Simulation summary

According to GGA-PBEsol, a neutral Ca self-interstitial (Ca<sub>i</sub>) in Ca<sub>2</sub>Ru<sub>2</sub>O<sub>7</sub> (Imma) (calculated in a cell of 44 atoms) (remark: doubtful) has a DOS within ~0.4 eV of E<sub>F</sub> of 0.426 states/eV per atom, a degree of spin polarisation around E<sub>F</sub> of 5.14 %, a total magnetization of the cell of 4.484 μ_B and a largest on-site spin moment of 1.200 μ_B.
At the r2SCAN meta-GGA level, a neutral Pd antisite on the Sn site (Pd<sub>Sn</sub>) (site 2 of 2) in Pd<sub>12</sub>Sn<sub>3</sub>Bi (P4/mmm) (calculated in a cell of 32 atoms) shows a DOS within ~0.4 eV of E<sub>F</sub> of 0.556 states/eV per atom.